Computed values

crystal, symmetry, system, theory, "single-atom (Einstein) wavenumber (stiffest axis, with all other atoms held) [cm-1]", "single-atom (Einstein) wavenumber (middle axis, with all other atoms held) [cm-1]", "single-atom (Einstein) wavenumber (softest axis, with all other atoms held) [cm-1]"
β-Ga2O3, -, "O-O pair (O_i–O_i), charge 0, at a 3-fold site of O, C1 but nearly Cs symmetry, atom: the other of the defect's two O, with 1 O and 1 Ga as neighbours", r2SCAN, 696, 477, 206
4H-SiC, #186, "B-O pair (B_C–O_C), 4H polytype, charge 0, Cs symmetry, atom: the defect's O, with 3 Si as neighbours", r2SCAN, 526, 471, 336